Computed values

According to r2SCAN+rVV10, the reaction Si-H* + Ti(C5Me5)(OMe)3 → Si-Ti(C5Me5)(OMe)2* + MeOH (ligand exchange on a hydrogen-ended surface) on H-saturated Si(100)-2×1 (two H per dimer, one on each Si) (simulation box cross-sectional area: 1.18 nm2) (remark: the saddle may be that of another motion) has a TS bond length of the new H-O bond of 1.01 Å, a TS bond length of the new Ti-Si bond of 3.56 Å, a TS bond length of the scissile Si-H bond of 2.19 Å and a TS bond length of the scissile Ti-O bond of 2.09 Å.

At the DD-PBE0 on HSE06 geometries level, a complex of carbon-site fluorine and silicon-site scandium in 4H-silicon carbide (4H polytype, charge +1, spin 1/2, on the hexagonal site of C and the quasi-cubic site of Si, about Cs symmetry, nucleus: Si with 3 C at 1.85 to 1.86 Å, with the most spin) shows a net unpaired spin inside the atomic Voronoi polyhedron of 0.419 electrons.

According to LAK on r2SCAN geometries, a Zn atom (bonded to 3 O; to 4 O without the defect; 2.50 Å from the defect) at an O vacancy holding one H (charge +1; as H on metal; the missing O was bonded to 2 In, 1 Ga and 1 Zn; nearest metals Ga at 1.9 Å, In at 2.3 Å, Zn at 2.5 Å, In at 2.7 Å and In at 3.9 Å) in amorphous mixed oxide of indium, gallium and zinc in the atomic proportions 4:1:1 (remark: such values missed their lab check; a learned potential made the glass; the sign means little, as η is near 1) has a C_Q (e²qQ/h) of ⁶⁷Zn of 46.0 MHz.

According to rev-vdW-DF2, the reaction of adsorbed IrCl(CO)3 with adsorbed O to give adsorbed IrCl(CO)2 and adsorbed CO2 on Ir(111) pre-covered with 7.8 O atoms per nm² (slab area 1.03 × 10⁻¹⁴ cm² per cell) (remark: this method missed its lab check on clean surfaces' barriers; the barrier may be too high, as the path starts above the reactants' lowest state; the layer rearranges into a higher form than its reference, and a lower one may exist; the barrier may be too low, as DFT didn't follow the whole path; a lower path may have been missed; DFT didn't follow the whole path) has a transition-state energy relative to the separately adsorbed reactants of 1.16 eV.